Simulation summary

At the PBEsol level, a neutral C vacancy (site 3 of 3) in Ti2Hf3C3N2 (R3m) (40-atom cell, from the pure elements) shows a defect formation enthalpy ΔHf of 1.41 eV.
At the PBEsol level, ReRbKBr6 (F-43m) (remark: not the ground state) shows a density ρ of 4.691 g/cm^3, an average nearest-neighbor distance ⟨dNN⟩ of 2.763 Å, a lattice parameter a of 10.38 Å, a mean interatomic distance between rubidium and its 12 nearest neighbouring atoms of 3.671 Å and a mean interatomic distance between potassium and its 12 nearest neighbouring atoms of 3.671 Å.
At the MACE-MPA-0+D3(BJ) (machine-learned potential) level, CaLaAgTe3 (P21/m) shows a volume per atom of 29.9 Å^3/atom.
At the PBEsol level, the (101) facet of CuSr2 (I4/mmm) (film 11.0 angstroms in thickness) shows an electronic DOS in a window of about ±0.2 eV centered on the Fermi energy of 0.860 states/eV per atom.
According to r2SCAN, a Pd_{Pt} center in ZnPtSr (Pnma) (substitution level 1/8) has an energy of substitution of 0.59 eV.
At the r2SCAN+SOC level, the (100) facet of ZrLaTe3 (C2/m) (film 12.6 angstroms in thickness) shows an electronic DOS in a window of about ±0.2 eV centered on the Fermi energy of 0.648 states/eV per atom.
At the HSEsol level, BaNiSiGe (Pm) shows a volume per atom of 20.2 Å^3/atom.
According to HSE06, In4Be2SiGeN8 (Amm2) has an electron band mass of 0.21 m_0.
At the PBEsol level, a (110) surface slab of AlMoTi2 (~14 Å thick) shows an electronic DOS in a window of about ±0.2 eV centered on the Fermi energy of 0.959 states/eV per atom.
At the LAK level, Bi2Si3S9 (P63/m) (remark: doubtful: it includes the strain energy of another functional's geometry) shows an E_f of -0.56 eV/atom.
According to PBEsol, the (11-20) facet of CoAuO2 (R-3m) (film 12.9 angstroms in thickness) (remark: doubtful) has a γ_surf of 1.46 J/m^2.
At the PBEsol level, the (100) surface of YbCu2Si2 (I4/mmm) (3.9 Å film) shows a γ_surf of 1.62 J/m^2.
At the PBEsol level, Co4Pt (I4/m) shows a volume per atom of 11.5 Å^3/atom.
At the HSE06 level, a (100) surface slab of BiIn2Sr (thickness t ≈ 10 Å (ordered-cell indices), Ga substitution at the outermost In sites) shows a computed bandgap energy of 0.00 eV.
According to HSE06, a Rh_{i}^{0} center in Ga6RhSr (P4/mmm) (supercell size: 32 atoms, reference: pure elements) (remark: doubtful: it includes the strain energy of another functional's geometry) has a defect formation enthalpy ΔHf of -0.86 eV.
At the PBEsol level, the (001) facet of Cu5Pt4 (I4/mmm) (film 5.7 angstroms in thickness) shows a vacuum work function of 5.37 eV.